DFT results

DFT (LDA) predicts that a neutral Mo vacancy (site 3 of 4) in Mo4C3 (space group R3m) (28-atom cell, Mo-rich) (remark: doubtful: it includes the strain energy of another functional's geometry) has a formation energy of 3.09 eV.
r²SCAN+SOC gives the point defect V(Mo)⁰ (site 1 of 2) in TaW3Mo2N6 (space group Cm, no. 8) (36-atom supercell, elemental reference states) (remark: doubtful: it includes the strain energy of another functional's geometry) a formation energy of -2.20 eV.